At the HSE06 level, a silicon dangling bond (three carbon neighbors) with added bromine near the interface between SiO₂ and the polar faces of 4H-SiC (4H-SiC(0001) Si-face/SiO₂, interface no. 1, 0.8 Å on the semiconductor side) (remark: one site in one model; its depth differs with its charge) shows a total spin magnetic moment (q = 0) of 0.00 μ_B, a nearest-neighbour distance of the Br atom (Br–Si), q = 0 of 2.257 angstrom and a net atomic charge on the Br atom from IAO population analysis, charge state 0 of -0.13 e.
According to HSE06, interstitial F atom in the vicinity of the a-SiO₂/a-InGaZnO₄ interface (located 1.7 Å inside the amorphous InGaZnO₄ layer from interface 2, coordinated by 1 Ga + 1 Zn at charge +1 and by 1 In + 1 Zn at charge -1) (remark: one site in one model; the defect moves or rebonds away from this site) has a total spin magnetic moment (q = +1) of 0.00 μ_B, a nearest-neighbour distance of the F atom (F–Ga), q = +1 of 1.886 angstrom and a net atomic charge on the F atom from IAO population analysis, charge state +1 of -0.62 e.
At the HSE06 level, N on Si's site with added H near the interface of SiO2 on Si0.75Ge0.25(001) strained to Si (depth in Si₀.₇₅Ge₀.₂₅ = 8.1 Å, relative to interface 1) (remark: one site in one model; the passivant doesn't stay bonded at the defect) shows a total spin magnetic moment (q = 0) of 0.00 μ_B.
According to HSE06, a near-interface oxygen interstitial in SiO₂/Si(001) model 2 (1.5 Å into the Si from interface 1, bonded to 2 Si at charge 0) (remark: one site in one model) has a total spin magnetic moment (q = 0) of 0.00 μ_B, a nearest-neighbour distance of the O atom (O–Si), q = 0 of 1.620 angstrom and a net atomic charge on the O atom from IAO population analysis, charge state 0 of -0.91 e.
According to HSE06, Sc on Hf's site near the interface of monoclinic HfO2(001) on amorphous SiO2 (distance from interface 2 into m-HfO₂: 1.1 Å, site bonded to 7 oxygen atoms) (remark: one site in one model) has a total spin magnetic moment (q = -1) of 0.00 μ_B, a nearest-neighbour distance of the Sc atom (Sc–O), q = -1 of 1.919 angstrom and a net atomic charge on the Sc atom from IAO population analysis, charge state -1 of 1.40 e.